First-principles data

LDA predicts that MnGe (space group P213) has a net moment of 0.49 μB/atom. When it is measured, the saturation moment per atom is 0.95 μB (B20, in a saturating field, 5 K, approximate; field-induced technical saturation above about 13 T, helimagnet, magnetization curves).
PBE predicts that a (110)-oriented cubic vanadium nickel phosphide VNiP surface (space group F-43m) (7.6 Å thick film) has a net moment of 0.41 μB/atom.
r2SCAN gives orthorhombic EuGe2Si2Sr (space group Imm2) a net moment of 1.14 μB/atom.
LDA predicts that a (11-20) film of CoCu (about 7 Å thick) has a net moment of 0.78 μB/atom.
revPBE predicts that a (111) surface slab of intermetallic Ni3Fe (roughly 10 Å in thickness, outermost Ni sites occupied by Pd) has a net moment of 1.14 μB/atom.
PBEsol gives a (111) film of Fe (about 10 Å thick) (remark: doubtful) a net moment of 0.19 μB/atom.
PBEsol gives a (100)-oriented tetragonal AsBaFe2P surface (space group I4mm) (3.8 Å thick film) a net moment of 0.78 μB/atom.
SCAN gives monoclinic chromium difluoride (space group P21/c) a net moment of 1.33 μB/atom.